formula	space group	system	functional	remark	WF shift vs. the pristine surface [eV]
molybdenum (Mo)	Im-3m	Pd impurity on the (110) surface, surface: vicinal (5 4 -1), unreconstructed, step direction: [1-11], terrace width: 11.5 Å, line density: 1 Pd per 8.1 Å of step, site: terrace center, top layer, substituting Mo	GGA-PBEsol	converged only to about 0.04 eV	0.01